Calculated properties

When ordered AgIn$_{0.5}$Ga$_{0.5}$Se$_{2}$ (I-4) is calculated with r2SCAN+rVV10, the formation enthalpy is -0.50 eV per atom.

When a (011)-oriented Pb$_{7}$In$_{16}$ZrO$_{40}$ surface (Fmm2) is calculated with r2SCAN meta-GGA, the surface formation energy is 1.00 J/m^2.

When Cu at the Cd position in CdBe$_{4}$Te$_{5}$ (I-4m2) is calculated with r2SCAN+rVV10, against HSE06's band edges, the acceptor transition level relative to the valence band maximum is 0.63 eV and the depth ΔE of the deepest defect level from the closer of E$_{c}$ and E$_{v}$ is 0.63 eV.

We ran HSE06 hybrid DFT on LuZnFeO$_{4}$ (P2/m) and found that its theoretical band-gap energy is 3.66 eV.